Calculated properties

Cs2CdGeTe4 (I-42m) / GW (G₀W₀@PBEsol) / computed band gap 1.9 eV
Cs₂RbKCd₄P₄ (C2/m, monoclinic), biaxially strained by +1% in the (010) plane / HSE06 / computed band gap 0.9 eV
Y5Se4S (I4/mmm) / r²SCAN / computed band gap 0.0 eV
rhombohedral graphite (C) (R-3m), +1.5% uniaxial strain along [11-20] / r²SCAN / computed band gap 0.0 eV; vs measured: unstrained C (diamond, Fd-3m): band gap = 5.5 eV (300 K)